Task: estimate the HSE06 result for a neutral vacant calcium site (Vac_Ca) in CaLa2O4 (Fd-3m) (supercell size: 28 atoms).
Answer: net spin moment of the cell 2 μB

Q: What does PBEsol give for the V3PO7(11-20) surface (R3m) (film thickness 8.0 Å)?
A: The work function is 4.22 eV.

Q: What does PET-OMat-S (machine-learned potential) give for HfPtPd2 (I4/mmm)?
A: The volume is 16.3 Å³/atom.

Q: What does r²SCAN give for Au substituting for Zn in BaZnSn2 (C2/c) (1 in 8)?
A: The density of states within about 0.4 eV of the Fermi level is 0.295 states/eV per atom.

Task: estimate the r²SCAN result for tin-site ruthenium (Ru_Sn) in L12 Ni3Sn (Pm-3m) (1 of 8 replaced).
Answer: lattice constant a 3.677 Å, mean distance from the doped site to its 12 nearest neighbours 2.546 Å and change in volume per atom -0.951 %

Task: estimate the SCAN+rVV10 result for a neutral native barium interstitial (Ba_i) in Ba2S (P4/nmm) (24-atom host supercell, S-rich regime) (remark: doubtful: it includes the strain energy of another functional's geometry).
Answer: formation energy 4.08 eV

Task: estimate the r²SCAN result for NiCu2Ru6 (Immm).
Answer: density 11.37 g/cm³, mean distance to the nearest neighbour 2.584 Å, lattice constant a 3.644 Å, lattice constant b 7.845 Å, lattice constant c 8.095 Å and mean distance from Cu to its 12 nearest neighbours 2.640 Å

Task: estimate the GAM result for the Y5Bi4Te(110) surface (I4/m) (film thickness 13.9 Å) (remark: doubtful: it includes the strain energy of another functional's geometry).
Answer: surface energy 0.55 J/m2

Task: estimate the r²SCAN result for the (10-10) surface of Y3RhGa3Si2 (P-62m) (11.8 Å film).
Answer: density of states within about 0.2 eV of the Fermi level 0.398 states/eV per atom

Q: What does optB88-vdW give for a neutral interstitial hydrogen atom (H_i) in Zr6Ti12O (R-3m) (38-atom simulation cell, with respect to the elemental phases) (remark: doubtful: it includes the strain energy of another functional's geometry)?
A: The formation energy is -0.46 eV.

Q: What does HSE06 give for the Ti3WRu2(110) surface (P4/mmm) (film thickness 8.7 Å)?
A: The density of states within about 0.2 eV of the Fermi level is 0.698 states/eV per atom.

Task: estimate the r²SCAN+rVV10 result for Ni4Pd (Immm).
Answer: density of states within about 0.4 eV of the Fermi level 1.177 states/eV per atom, spin polarisation near the Fermi level -75.40 % and largest spin moment on one atom 0.858 μB